[r2SCAN+D3(BJ)-ATM] rhombohedral InAl2BP4 in R3m, rhombohedral, neutral B vacancy defect, 32-atom supercell (remark: doubtful: the moment doesn't fit the electron count, so bands are partly filled on this k-mesh): total spin moment per cell = 1.176 μB, largest on-site spin moment = 0.186 μB
[DFT-PBEsol] tetragonal CdFe2O4 in I41/amd, tetragonal, neutral O vacancy defect, 28-atom supercell (remark: doubtful: the moment doesn't fit the electron count, so bands are partly filled on this k-mesh): total spin moment per cell = 2.708 μB, largest on-site spin moment = 3.607 μB
[r2SCAN+D3(BJ)] rhombohedral TiVO3 in R32, rhombohedral, neutral O vacancy defect (site 2 of 2), 40-atom supercell: total spin moment per cell = 0.000 μB, largest on-site spin moment = 1.913 μB
[LMBJ] monoclinic TiSi2C3 in Cm, monoclinic, Bi substituting for Si (site 1 of 4), sublattice concentration 1/16: total spin moment per cell = 1 μB, largest on-site spin moment = 0.146 μB
[DFT-PBEsol] cubic Rb2NaAsF6 in Fm-3m, cubic, neutral As vacancy defect, 40-atom supercell: total spin moment per cell = 1 μB, largest on-site spin moment = 0.235 μB
[r2SCAN+rVV10] orthorhombic Mg2SiO4 in Cmc21, orthorhombic, Mn substituting for Si, sublattice concentration 1/6: total spin moment per cell = 3 μB, largest on-site spin moment = 2.573 μB
[r2SCAN+rVV10] monoclinic Y2VO5 in C2/c, monoclinic, Fe substituting for vanadium, sublattice concentration 1/4: total spin moment per cell = 7 μB, largest on-site spin moment = 3.624 μB
[DFT (LDA)] tetragonal Cu3Ga3SiSe8 in P-4, tetragonal, Mn substituting for Cu (site 2 of 2), sublattice concentration 1/6 (remark: doubtful: the moment doesn't fit the electron count, so bands are partly filled on this k-mesh): total spin moment per cell = 4.218 μB, largest on-site spin moment = 4.086 μB
[DFT-r2SCAN] Ba2P7Br in P21/m, neutral P vacancy (site 5 of 5), 40-atom cell: total spin moment per cell = 1 μB, largest on-site spin moment = 0.178 μB
[r2SCAN+D3(BJ)] Zn2GeSiN4 in Pm, neutral N-on-Zn antisite (4-fold site), 32-atom cell: total spin moment per cell = 1 μB, largest on-site spin moment = 0.412 μB
[HLE16] AgTaF6 in P42/mcm, Zr substituting for Ta, 1 in 4: total spin moment per cell = 0.999 μB, largest on-site spin moment = 0.186 μB
[rVV10] orthorhombic Sb2S3, vanadium substituting for Sb (3-fold site), V doping level: 12.5%: total spin moment per cell = 2 μB, largest on-site spin moment = 1.829 μB
[DFT-r2SCAN] orthorhombic GeGa2O4 in Ama2, orthorhombic, Cd substituting for Ga, sublattice concentration 1/12: total spin moment per cell = 1 μB, largest on-site spin moment = 0.181 μB
[HLE16] B-Ta2O5, Ir substituting for Ta, sublattice concentration 1/8: total spin moment per cell = 2.001 μB, largest on-site spin moment = 0.932 μB
[DFT-HSE06] open-framework Si (Si24), substitutional Ag (site 2 of 3), sublattice concentration 1/36 (remark: doubtful): total spin moment per cell = 0.500 μB, largest on-site spin moment = 0.058 μB
[PBEsol+D3(BJ)] orthorhombic Ag2HgSnS4 in Pmn21, orthorhombic, Bi substituting for Sn, sublattice concentration 1/4: total spin moment per cell = 0.963 μB, largest on-site spin moment = 0.164 μB